Ti₂NbB₄ [Immm], neutral titanium-site vacancy, cell size N_atoms = 35 by N12 → N(E) within ~0.4 eV of E_F 0.393 states/eV per atom